Simulation summary

compound & space group & case & theory & remark & result \\
\hline
antimony & P6/mmm & - & r2SCAN meta-GGA & - & D(E) averaged from about 0.4 eV below to about 0.4 eV above EF 0.537 states/eV per atom \\
Zr₂Ti₂SiGe & Amm2 & superlattice with a 1 + 1 repeat & DFT (PBEsol) & - & D(E) averaged from about 0.4 eV below to about 0.4 eV above EF 1.117 states/eV per atom \\
ZrHfS₂Te₂ & Pm & - & DFT (PBEsol) & - & D(E) averaged from about 0.4 eV below to about 0.4 eV above EF 0.233 states/eV per atom \\
GaAlTl₂Se₂Te₂ & R3m & superlattice with a 2 + 2 repeat & DFT-LDA & - & D(E) averaged from about 0.4 eV below to about 0.4 eV above EF 0.162 states/eV per atom \\
SnZrSe₂S₂ & Cmm2 & superlattice with a 4 + 4 repeat & SCAN & - & D(E) averaged from about 0.4 eV below to about 0.4 eV above EF 0.143 states/eV per atom \\
ZrHfS₂SeTe & Pm & superlattice with a 2 + 2 repeat & rev-vdW-DF2 & - & D(E) averaged from about 0.4 eV below to about 0.4 eV above EF 0.204 states/eV per atom \\
PtPdGeSi & Pmn2₁ & superlattice with a 2 + 2 repeat & DFT (PBE) & - & D(E) averaged from about 0.4 eV below to about 0.4 eV above EF 0.261 states/eV per atom \\
VNbZr₂Hf₂N₆ & P3m1 & superlattice with a 1 + 1 repeat & r²SCAN+rVV10 & not the ground state & D(E) averaged from about 0.4 eV below to about 0.4 eV above EF 0.444 states/eV per atom; maximum site-projected spin moment 0.000 Bohr magnetons \\
LaPd2Ge2 & I4/mmm & - & PBE+SOC & - & D(E) averaged from about 0.4 eV below to about 0.4 eV above EF 0.577 states/eV per atom \\
Nb₂Ta₂TiHfC₆ & P3m1 & superlattice with a 2 + 2 repeat & DFT (PBE) & - & D(E) averaged from about 0.4 eV below to about 0.4 eV above EF 0.298 states/eV per atom \\
SnTaSe₂S₂ & Pm & superlattice with a 1 + 1 repeat & DFT-LDA & - & D(E) averaged from about 0.4 eV below to about 0.4 eV above EF 0.330 states/eV per atom \\
orthorhombic palladium monosilicide & - & - & r2SCAN meta-GGA & - & D(E) averaged from about 0.4 eV below to about 0.4 eV above EF 0.249 states/eV per atom \\